When gaseous RhF(OH)⁺ (triplet, cation of: fluoro(hydroxo)rhodium) is calculated with ωB97M-V//ωB97X-D3(BJ) (remark: the singlet is spin-contaminated, so the true gap is probably about twice this), the electronic energy of the singlet state with respect to the triplet state is 0.26 eV. When gaseous Nb(NtBu)H (name: (tert-butylimido)hydridoniobium) is calculated with ωB97M-V//ωB97X-D3(BJ) (remark: the singlet is spin-contaminated, so the true gap is probably about twice this), the electronic energy of the singlet state with respect to the triplet state is 0.27 eV. When gaseous SbO2⁺ (triplet, cation of: antimony dioxide) is calculated with r2SCAN-D4//ωB97X-D3(BJ) (remark: the singlet is spin-contaminated, so the true gap is probably about twice this; a ground state's spin is unsure), the electronic energy of the singlet state with respect to the triplet state is 0.09 eV. When gaseous W(OMe)3⁻ (triplet, anion of: trimethoxotungsten) is calculated with B2GP-PLYP-D3(BJ)//ωB97X-D3(BJ) (remark: spin-contaminated), the electronic energy of the singlet state with respect to the triplet state is 0.43 eV.